First-principles data

Compound & Theory & Remark & Jump rate per path parallel to the step at its foot, 25 °C [s⁻¹] & Jump rate per path parallel to the step at its foot, 100 °C [s⁻¹] & Jump rate per path parallel to the step at its foot, 250 °C [s⁻¹] & Jump rate per path parallel to the step at its foot, 400 °C [s⁻¹] \\
\hline
lone copper adatom at a B step on Cu(111) whose edge has silver in every second site & transition-state theory on PBEsol with r2SCAN+rVV10's prefactor & the same calculation in r2SCAN+rVV10 missed its lab check on barriers; the adatom is metastable, as it's lower once it enters or rearranges the surface; the added element's arrangement is assumed & 1100 & 85000 & 1.2e+07 & 1.8e+08 \\